Compound & Space group & Case & Method & Remark & Result \\
\hline
GeSi11 & #25 & uniaxially strained by +3% along [010] & MACE-MPA-0 (machine-learned potential) & - & energy relative to the unstrained cell 6.997 meV/atom; uniaxial stress, positive in tension 3.599 GPa \\
rutile TiO2 & - & biaxial ε∥ = +0.5%, (001) plane & PBEsol & - & energy relative to the unstrained cell 0.566 meV/atom; mean in-plane stress, positive in tension 1.805 GPa \\
In3GaSe2S2 & #156 & biaxial ε∥ = +3%, (0001) plane & LDA & doubtful: it includes the strain energy of another functional's geometry & energy relative to the unstrained cell 24.36 meV/atom \\
CdSeO3 & #62 & +1.12% [010]/[100] shear strain & PBEsol & - & energy relative to the unstrained cell 0.111 meV/atom; shear stress 0.214 GPa \\
SnGeSi10 & #8 & biaxial ε∥ = -2%, (100) plane & MACE-MPA-0 (machine-learned potential) & - & energy relative to the unstrained cell 9.789 meV/atom; mean in-plane stress, positive in tension -3.635 GPa \\
WCl6 & #229 & biaxial ε∥ = +0.5%, (001) plane & LDA & - & energy relative to the unstrained cell -0.324 meV/atom; mean in-plane stress, positive in tension 0.165 GPa \\
Li4TaBiNb2O12 & #146 & uniaxially strained by +1.5% along [0001] & rev-vdW-DF2 & doubtful: it includes the strain energy of another functional's geometry & energy relative to the unstrained cell -0.108 meV/atom \\
Li4SiGeO6 & #8 & uniaxially strained by -2.4% along [001] & rigid-ion Morse (force field) & - & energy relative to the unstrained cell 1.983 meV/atom; uniaxial stress, positive in tension -2.438 GPa \\
RuPt & #166 & biaxial ε∥ = +1%, (0001) plane & PET-MAD-S 1.6 (machine-learned potential) & - & energy relative to the unstrained cell 4.932 meV/atom; mean in-plane stress, positive in tension 5.455 GPa \\
TaNbP2 & #44 & uniaxially strained by +3% along [010] & LDA & - & energy relative to the unstrained cell 10.44 meV/atom; uniaxial stress, positive in tension 7.310 GPa \\
Ta3N5 & #44 & biaxial ε∥ = +3%, (001) plane & PET-OMAD-S+D3(BJ) (machine-learned potential) & - & energy relative to the unstrained cell 31.00 meV/atom; mean in-plane stress, positive in tension 14.02 GPa \\
In4Ga3AlN8 & P3m1 & -1.5% biaxial strain in the (11-20) plane, other dimensions held & PBEsol & - & energy relative to the unstrained cell 7.376 meV/atom; mean in-plane stress, positive in tension -5.962 GPa \\
GaAlPAs & P3m1 & +1% biaxial strain in the (0001) plane, other dimensions held & PET-OMat-S (machine-learned potential) & - & energy relative to the unstrained cell 2.438 meV/atom; mean in-plane stress, positive in tension 1.718 GPa \\
YScO3 & #194 & (0001) plane strained biaxially by +3%, remaining dimensions unchanged & LAK & - & energy relative to the unstrained cell 27.89 meV/atom; mean in-plane stress, positive in tension 10.29 GPa \\
MgZn2Te3 & #156 & biaxial ε∥ = -0.8%, (11-20) plane & r2SCAN & - & energy relative to the unstrained cell 1.030 meV/atom; mean in-plane stress, positive in tension -0.659 GPa \\
wurtzite AlN & P63mc & +1.5% uniaxial strain along [11-20] & MEAM (force field) & - & energy relative to the unstrained cell 1.083 meV/atom; uniaxial stress, positive in tension 1.782 GPa \\